Within hybrid DFT (HSE06), a Sr vacancy defect in tetragonal SrTiO₃ (space group I4/mcm) (charge -1, spin 1/2, about C1 symmetry, nucleus: Sr with 12 O at 2.63 to 2.88 Å, 2.78 Å from the atom with the most spin) (remark: this charge is never the stable one; some of the distortion may be the host's own) is found to have a ⁸⁷Sr quadrupolar coupling constant C_Q of 5.43 MHz, a quadrupolar asymmetry parameter η_Q of 0.15, a local spin population from Voronoi analysis of -0.003 electrons, a N_s↑ − N_s↓ in the atom's PAW sphere of -0.001 electrons and a d-orbital spin population in the atom's PAW sphere of -0.002 electrons.